## amorphous In-Ga-Zn oxide (In:Ga:Zn = 4:1:1), Zn atom (neighbours O at 1.82, 1.90 and 1.92 Å; nearest metal In at 3.01 Å; 2.4 Å from the defect) at an O vacancy (charge +2; the missing O was bonded to 2 In and 1 Zn; nearest metals In at 2.3 Å, Zn at 2.4 Å, In at 2.6 Å, Zn at 2.9 Å and In at 3.1 Å)
LAK ΔSCF on r2SCAN geometries results
remark: not checked against measurements; a learned potential made the glass; without the cell's charged background, about 0.2 eV higher per unit of positive charge
core-level Zn 2p binding-energy shift (relative to its element's mean in the defect-free film): 0.56 eV

## amorphous In-Ga-Zn oxide (In:Ga:Zn = 2:1:3), Zn atom (neighbours O at 1.94, 1.96, 2.01 and 2.10 Å; nearest metal Zn at 2.90 Å; 2.44 Å from the defect) at interstitial H (charge +1; as a hydroxyl; nearest metals Zn at 2.4 Å, Zn at 2.4 Å, In at 2.5 Å, In at 2.6 Å and In at 2.7 Å)
r2SCAN ΔSCF results
remark: not checked against measurements; a learned potential made the glass; without the cell's charged background, about 0.2 eV higher per unit of positive charge
core-level Zn 2p binding-energy shift (relative to its element's mean in the defect-free film): 0.34 eV

## amorphous ternary oxide containing gallium and zinc in a mole ratio of 1 to 2, Zn atom (neighbours O at 1.95, 2.00 and 2.32 Å; H at 1.56 Å; nearest metal Zn at 2.77 Å; 1.56 Å from the defect) at an O vacancy holding one H (charge -1; as H on metal; the missing O was bonded to 1 Ga and 2 Zn; nearest metals Zn at 1.5 Å, Ga at 1.6 Å, Zn at 1.9 Å, Ga at 3.2 Å and Zn at 3.2 Å)
LAK ΔSCF on r2SCAN geometries results
remark: not checked against measurements; a learned potential made the glass; metals trap two of the electrons, and in HSE06 such forms are almost never as stable as charge +1; without the cell's charged background, about 0.2 eV higher per unit of positive charge
core-level Zn 2p binding-energy shift (relative to its element's mean in the defect-free film): -0.04 eV

## amorphous InGaZn4O7 capped with amorphous Al2O3, Zn atom (bonded to 3 O at 2.03 to 2.10 Å and 1 C at 2.05 Å; bonded to the added C; 1.1 Å into the amorphous InGaZn4O7 from the interface) at C on O's site with added H (charge -1; 1.6 Å into the amorphous InGaZn4O7 from the interface) in a stack
PBEsol ΔSCF on HSE06 geometries results
remark: atoms' shifts narrowly missed their lab check; one small model of the interface
core-level Zn 2p binding-energy shift (relative to the same atom without the defect): -0.47 eV
initial-state part of the Zn 2p shift (relative to the same atom without the defect): -0.05 eV
final-state (screening) part of the Zn 2p shift (relative to the same atom without the defect): -0.42 eV

## amorphous mixed oxide of indium, gallium and zinc in the atomic proportions 1:1:2, Zn atom (neighbours O at 1.87, 1.96 and 1.98 Å; nearest metal In at 3.19 Å; 2.28 Å from the defect) at an O vacancy (charge +2; the missing O was bonded to 2 In and 2 Zn; nearest metals Zn at 2.3 Å, In at 2.3 Å, In at 2.4 Å, Zn at 2.9 Å and Zn at 3.2 Å)
r2SCAN ΔSCF results
remark: not checked against measurements; a learned potential made the glass; includes a lasting rearrangement of the glass; without the cell's charged background, about 0.2 eV higher per unit of positive charge
core-level Zn 2p binding-energy shift (relative to its element's mean in the defect-free film): 1.03 eV

## amorphous In3GaZn2O8 capped with amorphous Al2O3, Zn atom (bonded to 4 O at 1.92 to 2.20 Å; 2.9 Å from the defect's centre; 1.8 Å into the amorphous In3GaZn2O8 from the interface) at an In vacancy with added H (charge 0; 1.7 Å into the amorphous In3GaZn2O8 from the interface) in a stack
HSE06 ΔSCF results
remark: atoms' shifts narrowly missed their lab check; one small model of the interface
core-level Zn 2p binding-energy shift (relative to the same atom without the defect): 0.10 eV

## amorphous Ga-Zn oxide (Ga:Zn = 2:1), Zn atom (with a share of the trapped electrons; neighbours O at 1.98, 2.08 and 2.16 Å; H at 2.02 Å; nearest metal Ga at 2.60 Å; 1.64 Å from the defect) at an O vacancy with one H 2.0 Å away (charge -1; as H on metal; the missing O was bonded to 2 Ga and 2 Zn; the metals nearest to the vacant site are Ga at 1.5 Å, Zn at 1.6 Å, Ga at 2.0 Å, Zn at 2.7 Å and Zn at 2.8 Å)
HSE06 ΔSCF on r2SCAN geometries results
remark: not checked against measurements; a learned potential made the glass; metals trap two of the electrons; without the cell's charged background, about 0.2 eV higher per unit of positive charge
core-level Zn 2p binding-energy shift (relative to its element's mean in the defect-free film): -0.27 eV

## amorphous ternary oxide containing gallium and zinc in a mole ratio of 1 to 5, Zn atom (neighbours O at 1.98, 2.05 and 2.16 Å; H at 1.67 Å; nearest metal Zn at 2.85 Å; 1.67 Å from the defect) at interstitial H (charge -1; as H on metal; nearest metals Zn at 1.7 Å, Zn at 1.7 Å, Zn at 2.2 Å, Zn at 2.8 Å and Zn at 3.4 Å)
r2SCAN ΔSCF results
remark: not checked against measurements; a learned potential made the glass; usually not the lowest form at this charge; without the cell's charged background, about 0.2 eV higher per unit of positive charge
core-level Zn 2p binding-energy shift (relative to its element's mean in the defect-free film): 0.17 eV

## amorphous ternary oxide containing indium and zinc in a mole ratio of 1 to 3, nearest metal to an H on metal at an O vacancy holding one H (charge +1)
r2SCAN ΔSCF results
remark: not checked against measurements; a learned potential made the glass; without the cell's charged background, about 0.2 eV higher per unit of positive charge; some sites aren't minima in HSE06; some sites include a lasting rearrangement of the glass
core-level Zn 2p binding-energy shift (relative to its element's mean in the defect-free film, mean over 20 sites where that is Zn): 0.38 eV
core-level Zn 2p binding-energy shift (relative to its element's mean in the defect-free film, lowest of 20 sites where that is Zn): 0.09 eV
core-level Zn 2p binding-energy shift (relative to its element's mean in the defect-free film, highest of 20 sites where that is Zn): 1.03 eV

## zinc-blende ZnS in #216, H_i–Cl_S center, charge 0, atom: Zn with 1 H at 1.70 Å, 3 S at 2.33 to 2.48 Å and 1 Cl at 2.79 Å, 1.7 Å from the defect
HSE06 ΔSCF on r2SCAN geometries results
remark: such values missed their lab check, which had only other elements
core-level Zn 2p binding-energy shift (relative to the perfect crystal): -0.11 eV

## amorphous ternary oxide containing indium and zinc in a mole ratio of 1 to 2, Zn atom (neighbours O at 1.87, 1.95 and 2.14 Å; H at 1.57 Å; nearest metal Zn at 2.82 Å; 1.57 Å from the defect) at interstitial H (charge -1; as H on metal; nearest metals Zn at 1.6 Å, In at 1.9 Å, Zn at 2.1 Å, Zn at 2.6 Å and Zn at 3.2 Å)
r2SCAN ΔSCF results
remark: not checked against measurements; a learned potential made the glass; usually not the lowest form at this charge; without the cell's charged background, about 0.2 eV higher per unit of positive charge
core-level Zn 2p binding-energy shift (relative to its element's mean in the defect-free film): -0.01 eV

## amorphous InGaZn4O7 capped with amorphous HfO2, Zn atom (bonded to 1 H at 1.84 Å and 4 O at 2.01 to 2.18 Å; bonded to the added H; 0.2 Å into the amorphous InGaZn4O7 from the interface) at an O vacancy with added 2 H (charge +2; 1.4 Å into the amorphous InGaZn4O7 from the interface) in a stack
r2SCAN ΔSCF on HSE06 geometries results
remark: atoms' shifts narrowly missed their lab check; one small model of the interface; includes a wider rearrangement of the stack; atoms move off their sites
core-level Zn 2p binding-energy shift (relative to the same atom without the defect): 0.16 eV

## amorphous In-Ga-Zn oxide (In:Ga:Zn = 1:2:1), Zn atom (neighbours O at 1.94, 1.95, 2.02 and 2.05 Å; nearest metal Ga at 2.97 Å; 2.21 Å from the defect) at interstitial H (charge +1; as a hydroxyl; nearest metals Zn at 2.2 Å, Zn at 2.6 Å, Ga at 2.7 Å, Ga at 2.8 Å and In at 2.9 Å)
LAK ΔSCF on r2SCAN geometries results
remark: not checked against measurements; a learned potential made the glass; without the cell's charged background, about 0.2 eV higher per unit of positive charge
core-level Zn 2p binding-energy shift (relative to its element's mean in the defect-free film): -0.04 eV

## amorphous ternary oxide containing indium and zinc in a mole ratio of 2 to 1, Zn atom (neighbours O at 1.92, 1.95, 1.97 and 2.13 Å; nearest metal Zn at 2.69 Å; 2.83 Å from the defect) at interstitial H (charge +1; as a hydroxyl; nearest metals In at 2.7 Å, In at 2.8 Å, Zn at 2.8 Å, In at 2.9 Å and In at 3.1 Å)
LAK ΔSCF on r2SCAN geometries results
remark: not checked against measurements; a learned potential made the glass; without the cell's charged background, about 0.2 eV higher per unit of positive charge
core-level Zn 2p binding-energy shift (relative to its element's mean in the defect-free film): 0.46 eV

## amorphous ternary oxide containing indium and zinc in a mole ratio of 1 to 1, Zn atom (neighbours O at 1.87, 1.93 and 2.15 Å; H at 1.54 Å; nearest metal Zn at 2.83 Å; 1.54 Å from the defect) at an O vacancy with one H 3.6 Å away (charge -1; as H on metal; the missing O was bonded to 1 In and 3 Zn; the metals nearest to the vacant site are In at 2.0 Å, Zn at 2.1 Å, In at 2.4 Å, In at 2.6 Å and Zn at 3.1 Å)
HSE06 ΔSCF on r2SCAN geometries results
remark: not checked against measurements; a learned potential made the glass; it may ionize in a larger cell; metals trap two of the electrons, and in HSE06 such forms are almost never as stable as charge +1; without the cell's charged background, about 0.2 eV higher per unit of positive charge
core-level Zn 2p binding-energy shift (relative to its element's mean in the defect-free film): 0.12 eV

## amorphous ternary oxide containing gallium and zinc in a mole ratio of 5 to 1, Zn atom (neighbours O at 1.89, 1.96, 2.00 and 2.08 Å; nearest metal Ga at 2.83 Å), quenched sample no. 8, free of defects
LAK ΔSCF on r2SCAN geometries results
remark: not checked against measurements; a learned potential made the glass
core-level Zn 2p binding-energy shift (relative to its element's mean in the defect-free film): 0.34 eV